[r²SCAN] SnGeSb2 (P-3m1): density of states within about 0.4 eV of the Fermi level = 0.436 states/eV per atom